Formula  System  Functional  Remark  Result
O vacancy with two H inside, in amorphous InGaZnO (cation ratio In:Ga:Zn = 1:4:1)  average over sites  r2SCAN  a learned potential made the glass; not checked against measurements  lowest saddle-point energy relative to the initial site for one H hop between metals, q = 0 0.88 eV; minimum single-hop activation energy for 2 M–H → M–H + OH (q = 0) 1.06 eV; lowest single-step barrier for H2 formation from two metal-bound H atoms in charge state 0 1.36 eV
amorphous Si3N4 with 4.3×10¹⁴ cm⁻² NH2 and 4.3×10¹⁴ cm⁻² NH  tetrakis(dimethylamido)hafnium adsorbed on a full inhibitor layer of butylamine (bound by BuNH2 → C4H11N*; 1.7 per nm²), less one molecule per cell,, 1.16 nm² supercell  r²SCAN+rVV10  one patch of a glass that a learned potential made; the slab has a lower form  shortest N–H distance between the molecule and the surface (N in the molecule, H in the surface) 2.03 Å; shortest Hf–N distance between the molecule and the surface (Hf in the molecule, N in the surface) 2.39 Å; precursor Hf height relative to the top of the undisturbed layer (highest heavy atom) -1.2 Å; net QTAIM (Bader) charge of the adsorbed species -0.07 e
antipolar Pbca phase of Hf0.5Zr0.5O2 with 6.25% Ti substitution on the cation sublattice  lattice-matched to the polar phase's (001) plane under 0% biaxial strain, own minimum-energy orientation, cation disorder from a single Hf15Zr15Ti2O64 SQS  LDA  not checked against measurements  shortest lattice parameter of the pseudocubic cell 4.952 Å; intermediate pseudocubic lattice constant 4.976 Å; long-axis lattice parameter of the pseudocubic cell 5.185 Å
bulk polar (Pca21) Hf0.5Zr0.5O2  ordered alloy, at -1% biaxial strain in its (111) plane  HSE06 on r²SCAN+rVV10 geometries  not checked against measurements  calculated Eg 5.77 eV